Computed values

Pb$_{2}$Zr$_{11}$N$_{10}$ (lead zirconium nitride) (C2/m) was studied in r2SCAN meta-GGA, where its elongation of the equilibrium morphology equals 1.01, its flatness of the equilibrium crystal shape equals 15.06, its proportion of the equilibrium particle surface occupied by the dominant facet type equals 89 %, its area-averaged γ of the equilibrium crystal shape (ECS) equals 0.27 J/m2 and its sphericity of the Wulff shape equals 0.35.
LaZr2N3 (P63/mmc) was studied in r2SCAN meta-GGA, where its elongation of the equilibrium morphology equals 1.07, its flatness of the equilibrium crystal shape equals 1, its proportion of the equilibrium particle surface occupied by the dominant facet type equals 44 %, its area-averaged γ of the equilibrium crystal shape (ECS) equals 1.61 J/m2, its nanoparticle formation energy (size 5 nm) equals -1.637 eV/atom and its sphericity of the Wulff shape equals 0.95.